formula  symmetry  case  method  shortest Ca···Ca pair distance d$_{min}$ [Å]
orthorhombic Sr$_{7}$CaSb$_{2}$As$_{2}$  Immm  short dopant–dopant distance  r²SCAN  3.551
Ta8CaPd7  Cm  middle pair  r²SCAN  3.306